Calculated properties

## CuAl2 (θ phase) (211) twin boundary with Al on Cu sites, one antisite atom per 0.74 nm²
RPBE results
remark: not checked against measurements
segregation energy at the most stable site, relative to a substitutional site in bulk CuAl2 (negative = favorable segregation): -0.31 eV